First-principles data

ωB97X-D3(BJ) run on gas-phase conversion of AlF₃ to AlClF₂ via protonolysis by HCl with release of HF finished: Al-Cl distance (new bond in the first product) = 2.06 Å, Al-Cl Mayer bond order (new bond in the first product) = 1.27, Hirshfeld charge on the Al in the first product = 0.75 e, H-F distance (new bond in the second product) = 0.93 Å, H-F Mayer bond order (new bond in the second product) = 0.97
ωB97X-D3(BJ) run on first-order saddle point on the gas-phase ligand-exchange pathway from SnCl₄ + Al(C₂H₅)₃ to Sn(C₂H₅)Cl₃ + Al(C₂H₅)₂Cl, singlet path finished: Al-Cl distance (forming bond) = 2.51 Å, Al-Cl Mayer bond order (forming bond) = 0.33
ωB97X-D3(BJ) run on product complex of the gas-phase ligand exchange SiH2Cl2 + Al(N(CH3)2)3 → SiH2ClN(CH3)2 + Al(N(CH3)2)2Cl, singlet finished: Al-Cl distance (bond that the reaction forms) = 2.13 Å, Al-Cl Mayer bond order (bond that the reaction forms) = 1.16
ωB97X-D3(BJ) run on first-order saddle point on the gas-phase ligand-exchange pathway from NbCl₅ + Al(C₂H₅)₃ to Nb(C₂H₅)Cl₄ + Al(C₂H₅)₂Cl, singlet path, step 2 of 2 finished: Al-Cl distance (bond that the reaction forms) = 2.18 Å, Al-Cl Mayer bond order (bond that the reaction forms) = 0.82
ωB97X-D3(BJ) run on post-reactive complex for RhCl(PF₃)₂ + AlI₃ → RhI(PF₃)₂ + AlClI₂ (ligand exchange, gas phase), singlet finished: Al-Cl distance (bond that the reaction forms) = 2.10 Å, Al-Cl Mayer bond order (bond that the reaction forms) = 1.15
ωB97X-D3(BJ) run on gaseous AlCl(NMe2)⁺, singlet, cation of: chloro(dimethylamido)aluminium finished: Al-Cl distance = 2.006 Å, Al-N distance = 1.708 Å, Cl-Al-N angle = 180 degrees
ωB97X-D3(BJ) run on intermediate in the gas-phase ligand metathesis AlCl₃ + AlI₃ → AlCl₂I + AlClI₂, singlet, with both the old and the new bonds finished: Al-Cl distance (bond that the reaction forms) = 2.27 Å, Al-Cl Mayer bond order (bond that the reaction forms) = 0.68
ωB97X-D3(BJ) run on encounter complex for gas-phase conversion of AlCl₃ and Si₂H₆ into AlHCl₂ and SiH₃SiH₂Cl by ligand exchange, singlet finished: Al-Cl distance (bond that the reaction breaks) = 2.09 Å, Al-Cl Mayer bond order (bond that the reaction breaks) = 1.17, Si-H distance (bond that the reaction breaks) = 1.52 Å, Si-H Mayer bond order (bond that the reaction breaks) = 0.68, Al-H distance (bond that the reaction forms) = 1.85 Å, Al-H Mayer bond order (bond that the reaction forms) = 0.27
ωB97X-D3(BJ) run on gaseous AlCl2(OEt)⁻, doublet, anion of: dichloro(ethoxo)aluminium finished: Al-Cl distance (center to ligand) = 2.216 Å, Al-O distance = 1.744 Å, Cl-Al-Cl angle = 106 degrees, smallest Cl-Al-O angle = 107 degrees, largest Cl-Al-O angle = 110 degrees
ωB97X-D3(BJ) run on the product complex of the gas-phase ligand exchange InCl3 + AlH(CH3)2 → InHCl2 + Al(CH3)2Cl, singlet finished: Al-Cl distance (bond that the reaction forms) = 2.31 Å, Al-Cl Mayer bond order (bond that the reaction forms) = 0.63
ωB97X-D3(BJ) run on gaseous AlCl(NH3), name: amminechloroaluminium finished: Al-Cl distance = 2.209 Å, Al-N distance = 2.244 Å, Cl-Al-N angle = 84 degrees
ωB97X-D3(BJ) run on gaseous AlCl2(OCH2CF3)⁻, doublet, anion of: dichloro(2,2,2-trifluoroethoxo)aluminium finished: Al-Cl distance (center to ligand) = 2.205 Å, Al-O distance = 1.761 Å, Cl-Al-Cl angle = 106 degrees, Cl-Al-O angle = 106 degrees
ωB97X-D3(BJ) run on the reactant complex of the gas-phase ligand exchange SiCl(CH3)3 + Al(CH3)3 → Si(CH3)4 + Al(CH3)2Cl, singlet finished: Al-Cl distance (bond that the reaction forms) = 2.57 Å, Al-Cl Mayer bond order (bond that the reaction forms) = 0.30
ωB97X-D3(BJ) run on post-reactive complex for CuCl + AlI₃ → CuI + AlClI₂ (ligand exchange, gas phase), singlet finished: Al-Cl distance (bond that the reaction forms) = 2.09 Å, Al-Cl Mayer bond order (bond that the reaction forms) = 1.21
ωB97X-D3(BJ) run on intermediate in the gas-phase ligand metathesis RhCl₃ + AlI₃ → RhCl₂I + AlClI₂, singlet, with both the old and the new bonds finished: Al-Cl distance (bond that the reaction forms) = 2.17 Å, Al-Cl Mayer bond order (bond that the reaction forms) = 0.87
ωB97X-D3(BJ) run on vapor-phase conversion of Al(CH₃)₂Cl and AlI₃ into Al(CH₃)₂I and AlClI₂ by exchange of ligands finished: Al-Cl distance (reacting bond in the first reactant) = 2.11 Å, Al-Cl Mayer bond order (reacting bond in the first reactant) = 1.14, Hirshfeld charge on the Al in the first reactant = 0.58 e, Al-I distance (reacting bond in the second reactant) = 2.43 Å, Al-I Mayer bond order (reacting bond in the second reactant) = 1.29, Hirshfeld charge on the Al in the second reactant = 0.35 e
ωB97X-D3(BJ) run on post-reactive complex for Nb(CH₃)₃Cl₂ + Al(CH₃)₃ → Nb(CH₃)₄Cl + Al(CH₃)₂Cl (ligand exchange, gas phase), singlet finished: Al-Cl distance (bond that the reaction forms) = 2.27 Å, Al-Cl Mayer bond order (bond that the reaction forms) = 0.63
PBE0-D3(BJ) run on gaseous [AlCl2(OH)]2 finished: Al-Cl distance (centre to ligand) = 2.087 Å, Al-O distance (centre to ligand) = 1.828 Å, intrinsic atomic orbital charge on the central Al = 1.17 e, Bader charge on the central Al = 2.49 e, distance between the two central atoms = 2.773 Å
ωB97X-D3(BJ) run on vapor-phase conversion of Al(CH₃)₂Cl to Al(N(CH₃)₂)(CH₃)₂ by protonolysis with HN(CH₃)₂ (byproduct HCl) finished: Al-Cl distance (reacting bond in the first reactant) = 2.11 Å, Al-Cl Mayer bond order (reacting bond in the first reactant) = 1.14, Hirshfeld charge on the Al in the first reactant = 0.58 e, H-N distance (reacting bond in the second reactant) = 1.01 Å, H-N Mayer bond order (reacting bond in the second reactant) = 0.98
ωB97X-D3(BJ) run on gas-phase conversion of Al(CH₃)₂Cl to Al(HCOO)(CH₃)₂ via protonolysis by HCOOH with release of HCl finished: Al-Cl distance (reacting bond in the first reactant) = 2.11 Å, Al-Cl Mayer bond order (reacting bond in the first reactant) = 1.14, Hirshfeld charge on the Al in the first reactant = 0.58 e, H-O distance (reacting bond in the second reactant) = 0.97 Å, H-O Mayer bond order (reacting bond in the second reactant) = 0.95
PBE0-D3(BJ) run on gaseous AlCl2(dmae), dmae: 2-dimethylaminoethoxo finished: Al-Cl distance (centre to ligand) = 2.112 Å, Al-O distance (centre to ligand) = 1.726 Å, Al-N distance (centre to ligand) = 2.017 Å, intrinsic atomic orbital charge on the central Al = 1.10 e, Bader charge on the central Al = 2.47 e
ωB97X-D3(BJ) run on encounter complex for gas-phase conversion of Nb(CH₃)₃Cl₂ and AlH₃ into NbH(CH₃)₃Cl and AlH₂Cl by ligand exchange, singlet finished: Al-Cl distance (bond that the reaction forms) = 3.39 Å, Al-Cl Mayer bond order (bond that the reaction forms) = 0.00
ωB97X-D3(BJ) run on TS for the abstraction AlCl₃ + SiH₃ → AlCl₂ + SiH₃Cl in the gas phase, doublet path finished: Al-Cl distance (breaking bond) = 2.37 Å, Al-Cl Mayer bond order (breaking bond) = 0.53, Si-Cl distance (forming bond) = 2.19 Å, Si-Cl Mayer bond order (forming bond) = 0.81
ωB97X-D3(BJ) run on gaseous AlCl(NMe3), name: chloro(trimethylamine)aluminium finished: Al-Cl distance = 2.206 Å, Al-N distance = 2.231 Å, Cl-Al-N angle = 91 degrees
ωB97X-D3(BJ) run on post-reactive complex for Ta(CH₃)₃Cl₂ + Al(CH₃)₃ → Ta(CH₃)₄Cl + Al(CH₃)₂Cl (ligand exchange, gas phase), singlet finished: Al-Cl distance (bond that the reaction forms) = 2.27 Å, Al-Cl Mayer bond order (bond that the reaction forms) = 0.66
ωB97X-D3(BJ) run on gaseous AlCl(OtBu)⁻, singlet, anion of: (tert-butoxo)chloroaluminium finished: Al-Cl distance = 2.351 Å, Al-O distance = 1.759 Å, Cl-Al-O angle = 101 degrees
PBE0-D3(BJ) run on gaseous [AlCl2(SMe)]2 finished: Al-Cl distance (centre to ligand) = 2.099 Å, Al-S distance (centre to ligand) = 2.325 Å, intrinsic atomic orbital charge on the central Al = 0.82 e, Bader charge on the central Al = 2.38 e, distance between the two central atoms = 3.099 Å
ωB97X-D3(BJ) run on the gas-phase protolysis Al(CH3)2Cl + CH3OH → Al(CH3O)(CH3)2 + HCl finished: Al-Cl distance (reacting bond in the first reactant) = 2.11 Å, Al-Cl Mayer bond order (reacting bond in the first reactant) = 1.14, Hirshfeld charge on the Al in the first reactant = 0.58 e, H-O distance (reacting bond in the second reactant) = 0.96 Å, H-O Mayer bond order (reacting bond in the second reactant) = 0.98
ωB97X-D3(BJ) run on reactant complex of the gas-phase ligand exchange MoO2Cl2 + Al(N(CH3)2)3 → MoO2(N(CH3)2)Cl + Al(N(CH3)2)2Cl, singlet finished: Al-Cl distance (bond that the reaction forms) = 4.60 Å, Al-Cl Mayer bond order (bond that the reaction forms) = 0.00
ωB97X-D3(BJ) run on reactant complex (RC) for the insertion reaction AlCl₃ + SiF₂ → Al(SiClF₂)Cl₂ in the gas phase, singlet finished: Al-Cl distance (bond that the reaction breaks) = 2.21 Å, Al-Cl Mayer bond order (bond that the reaction breaks) = 0.79, Al-Si distance (bond that the reaction forms) = 3.03 Å, Al-Si Mayer bond order (bond that the reaction forms) = 0.05, Si-Cl distance (bond that the reaction forms) = 2.46 Å, Si-Cl Mayer bond order (bond that the reaction forms) = 0.54
ωB97X-D3(BJ) run on product complex of the gas-phase ligand exchange NbCl5 + Al(N(CH3)2)3 → Nb(N(CH3)2)Cl4 + Al(N(CH3)2)2Cl, singlet finished: Al-Cl distance (bond that the reaction forms) = 2.26 Å, Al-Cl Mayer bond order (bond that the reaction forms) = 0.65
ωB97X-D3(BJ) run on the transition state of the gas-phase ligand exchange AlCl3 + SiH2I2 → AlCl2I + SiH2ClI, singlet path finished: Al-Cl distance (breaking bond) = 2.25 Å, Al-Cl Mayer bond order (breaking bond) = 0.71, Si-I distance (breaking bond) = 2.78 Å, Si-I Mayer bond order (breaking bond) = 0.61, Al-I distance (forming bond) = 2.54 Å, Al-I Mayer bond order (forming bond) = 0.81